## monoclinic Y3ScGa2Se6 (Cm), biaxial ε∥ = -0.8%, (100) plane
PET-OMAD-S (machine-learned potential) results
volume: 23 Å³ per atom